First-principles data

| crystal | space group | functional | result |
|---|---|---|---|
| CrSnSeF$_{2}$ | P4/mmm | DFT-r2SCAN | electron occupation of the 3d subshell per chromium atom 4.3; E$_{F}$-referenced center of mass of the occupied Cr 3d partial DOS -2.60 eV; electron occupation of the 5s subshell per tin atom 1.9; E$_{F}$-referenced center of mass of the occupied Sn 5s partial DOS -6.76 eV; electron occupation of the 5p subshell per tin atom 1.3; E$_{F}$-referenced center of mass of the occupied Sn 5p partial DOS -3.77 eV |
| Hf$_{2}$ZrNiRh$_{2}$Al$_{3}$ | Amm2 | DFT-r2SCAN | electron occupation of the 4d subshell per rhodium atom 8.3; E$_{F}$-referenced center of mass of the occupied Rh 4d partial DOS -3.19 eV; electron occupation of the 3p subshell per aluminum atom 2.4; E$_{F}$-referenced center of mass of the occupied Al 3p partial DOS -3.09 eV |
| Rh$_{4}$IrPt$_{4}$ | I4/mmm | DFT-r2SCAN | electron occupation of the 4d subshell per rhodium atom 8.2; E$_{F}$-referenced center of mass of the occupied Rh 4d partial DOS -2.98 eV; electron occupation of the 5d subshell per iridium atom 7.9; E$_{F}$-referenced center of mass of the occupied Ir 5d partial DOS -3.38 eV; electron occupation of the 5d subshell per platinum atom 8.8; E$_{F}$-referenced center of mass of the occupied Pt 5d partial DOS -3.97 eV |
| BaSn$_{2}$F$_{6}$ | C2/c | DFT-r2SCAN | electron occupation of the 2p subshell per fluorine atom 5.7; occupied F 2p band center relative to the valence band maximum -3.69 eV |
| Cs5Rb3Br8 | R-3m | r2SCAN+rVV10 | electron occupation of the 5p subshell per cesium atom 6.0; occupied Cs 5p band center relative to the valence band maximum -6.27 eV; electron occupation of the 4p subshell per rubidium atom 6.0; occupied Rb 4p band center relative to the valence band maximum -8.78 eV; electron occupation of the 4p subshell per bromine atom 5.8; occupied Br 4p band center relative to the valence band maximum -0.34 eV |
| SrAgP | P$\bar{6}$m2 | DFT-r2SCAN | electron occupation of the 4d subshell per silver atom 9.8; E$_{F}$-referenced center of mass of the occupied Ag 4d partial DOS -5.57 eV; electron occupation of the 3p subshell per phosphorus atom 4.6; E$_{F}$-referenced center of mass of the occupied P 3p partial DOS -2.76 eV |
| MgAuAl$_{2}$ | Cmcm | DFT-r2SCAN | electron occupation of the 5d subshell per gold atom 9.6; E$_{F}$-referenced center of mass of the occupied Au 5d partial DOS -6.23 eV; electron occupation of the 3p subshell per aluminum atom 2.6; E$_{F}$-referenced center of mass of the occupied Al 3p partial DOS -3.65 eV |
| K$_{2}$NaTlO$_{3}$ | P2$_{1}$/c | DFT-r2SCAN | electron occupation of the 2p subshell per oxygen atom 5.1; occupied O 2p band center relative to the valence band maximum -0.84 eV |